Within r2SCAN, Co2Rh4GaAl in P4/mmm, tetragonal is found to have a magnetic moment per atom of 0.75 μ_B/atom.
Within r2SCAN+rVV10, Mg2Ga2Se3S2 in P-3m1, trigonal is found to have a m_e* (DOS) of 0.19 m_0, an electron effective density of states (Nc) at 300 K of 2.1e+18 per cm³, a gap to the next-higher conduction band of 0.50 eV, a hole effective mass of 1.4 m_0, a DOS effective mass m*_DOS (holes) of 3.0 m_0 and an effective density of states in the valence band at 300 K of 1.3e+20 per cm³.